DFT results

Q: What does HSE06 give for O vacancy in amorphous In–Sb–O with a cation ratio In:Sb of 5:1 (remark: a learned potential made the glass; not checked against measurements)?
A: The σ of the lowest one-hop vacancy barrier over sites, charge +2 is 0.22 eV.